## AuCuPdSn (space group P3m1, #156)
PET-OMat-S (machine-learned potential) results
energy of formation: -0.05 eV/atom

## Pb2O3 (space group P21/c, #14)
PBE results
hole mass (harmonic mean over directions): 2.551 m_e

## Zn2SSe (space group F-43m, #216)
LDA results
remark: doubtful: it includes the strain energy of another functional's geometry
energy relative to the R3m order: 0.068 meV/atom

## VSnSe4 (space group P3m1, #156), cell parameters taken from VSnS4
LDA results
density of states within about 0.2 eV of the Fermi level: 0.456 states/eV per atom
spin polarisation near the Fermi level: 5.56 %
largest spin moment on one atom: 0.694 μB